Calculations on Lu2Fe2O7 (No. 227) with r²SCAN+U yield a λ_dip (reflectance) of 570 nm and a reflectance at the dip of 15 %.
Calculations on MoRh6Pt (No. 123) with r²SCAN yield an imaginary part of the interband dielectric function at 0.5 eV of 170, an imaginary part of the interband dielectric function at 0.75 eV of 102, an imaginary part of the interband dielectric function at 1 eV of 69, an imaginary part of the interband dielectric function at 1.25 eV of 64, an imaginary part of the interband dielectric function at 1.5 eV of 59 and an imaginary part of the interband dielectric function at 2 eV of 40.
Calculations on Na2CuFeO4 (P2/m) with r²SCAN+U yield a b-axis hole mass mh,b of 0.89 m_0 and an a-axis hole effective mass of 5.7 m_0.
Calculations on K2YSbSe4 (No. 10) with r²SCAN+rVV10 yield an average QTAIM charge of K of 0.79 e, an average QTAIM charge of Y of 1.97 e, an average QTAIM charge of Sb of 1.10 e and an average QTAIM charge of Se of -1.16 e.
With r²SCAN, we obtain for Li2NpN2 (No. 164) a number of 6d electrons per neptunium atom in filled states of 1.8, a mean energy of the filled neptunium 6d states measured from the valence band edge of -3.25 eV, a number of 5f electrons per neptunium atom in filled states of 3.9, a mean energy of the filled neptunium 5f states measured from the valence band edge of -0.73 eV, a number of 2p electrons per nitrogen atom in filled states of 4.1 and a mean energy of the filled nitrogen 2p states measured from the valence band edge of -2.78 eV.
Calculations on Ti2Ni2AlSb (I-42d) with HSE yield a calculated min. direct gap of 0.79 eV, a calculated band-gap energy (incl. SOC) of 0.79 eV and a calculated SOC-corrected minimum direct gap of 0.79 eV.
With HSE, we obtain for Hg3GeS2F6 (P-3m1) a calculated min. direct gap of 4.56 eV, a calculated band-gap energy (incl. SOC) of 4.24 eV and a calculated SOC-corrected minimum direct gap of 4.58 eV.
Calculations on Fe2RhPd (No. 123) with r²SCAN yield a K0 of 189 GPa.
With r²SCAN+U, we obtain for CaNiH3BP2O10 (No. 15) an elastic constant C46 of -7.6 GPa.
With r²SCAN+U, we obtain for Tl3Cu2HgF9 (No. 5) a magnetization M of 0.00 μB per atom.
With r²SCAN, we obtain for Y3Ni2Si3 (Cmcm) a lightness in the CIE L*a*b* color space of 73, an a* of -4, a CIELAB yellow-blue coordinate b* of 3 and a C* of 5.
With r²SCAN, we obtain for BaSr2Zn4 (No. 71) a ρ × λ (worst axis) of 23.3 ×10⁻¹⁶ Ω m².
Calculations on CuMgO2 (No. 141) with r²SCAN+U yield a paramagnetic Curie–Weiss temperature of 20 K.
With r²SCAN, we obtain for Zr5Sb3N (No. 193) a volume of 19.7 Å³ per atom.
Calculations on MgIn2Ga9 (P4/mmm) with r²SCAN yield an In quadrupolar coupling magnitude of 64.0 MHz and a highest ν_NQR(In) of 10.7 MHz.
With r²SCAN+rVV10, we obtain for GdPSe2S2 (No. 2) a number of 3p electrons per sulfur atom in filled states of 4.5 and a mean energy of the filled sulfur 3p states measured from the valence band edge of -2.35 eV.